DFT results

Q: What does r2SCAN give for Ga5Si (C2/c)?
A: The volume is 19 Å^3/atom.

Task: estimate the r2SCAN+rVV10 result for molybdenum monosulfide (C2/m).
Answer: density 6.22 g/cm3, energy relative to the most stable decomposition products 48 meV/atom, cohesive energy 5.23 eV per atom and N(EF) 0.17 per eV per atom